Crystal	Space group	System	Method	DOS within ~0.2 eV of E_F [states/eV per atom]
Au3Cu	R-3m	(11-20) surface, 8.5 Å film	GGA-PBEsol	0.339